Calculated properties

Al3 Ir1 Ni1 Pt1 Zr3 (space group P6̄)
functional: r²SCAN
nearest neighbours (Ni–Al): 2.47 Å
nearest neighbours (Pt–Al): 2.74 Å
nearest neighbours (Zr–Ir): 2.75 Å